Computed values

crystal; case; functional; remark; mean length of the N-Al bonds to the surface [Å]; mean Bader charge of a molecule's largest adsorbed fragment [e]; change in the cell's dipole moment from the uninhibited surface (positive if its positive end points outward) [e Å]
amorphous Al2O3 with 7.2 OH per nm²; inhibitor layer of pyrrole (bound by pyrrole + OH* → C4H4N* + H2O), 1.11 nm² cell, 0.9 molecules per nm²; r2SCAN+rVV10; "one patch of a glass that a learned potential made; sensitive to the site; the slab has a lower form; this layer may not form"; 1.86; -0.86; -0.21